DFT results

[GFN1-xTB (tight binding)] rutile TiO₂, (001) biaxial strain, ε = -0.75%: lowest optical phonon frequency at Γ (imaginary shown as negative) = -177.8 cm-1
[GGA-PBEsol] RuFe2Pd [P4/mmm], at 6 GPa (remark: doubtful): magnetization M = 0.0 μ_B/atom